Calculated properties

compound	symmetry	method	bulk modulus K [GPa]	observed
Ni4AgPdSn8	C2/m	MACE-MPA-0 (machine-learned potential)	81	-
Sn<sub>6</sub>SiO<sub>8</sub>	No. 216	SevenNet-0 (machine-learned potential)	25	-
Cu<sub>4</sub>ScMg	No. 216	PBEsol	116	-
CdScCsCl<sub>6</sub>	No. 149	PET-OMat-S (machine-learned potential)	14	-
Zr<sub>3</sub>Ca<sub>2</sub>O<sub>8</sub>	No. 12	PBEsol	123	-
Ga<sub>3</sub>Ta<sub>4</sub>Hf<sub>4</sub>Si	No. 3	PBEsol	170	-
SnScSr	No. 129	PET-OMAD-S (machine-learned potential)	41	-
rocksalt CaO	No. 225	rigid-ion Morse (force field)	120	bulk modulus 114 GPa
PdCaGe	No. 14	PET-MAD-S 1.6 (machine-learned potential)	64	-
MgKSbCl<sub>6</sub>	No. 149	PET-OMAD-S+D3(BJ) (machine-learned potential)	21	-
PdCo<sub>3</sub>Fe<sub>4</sub>	No. 141	r²SCAN	187	-
Pt<sub>3</sub>Mg<sub>4</sub>	No. 166	PBEsol	101	-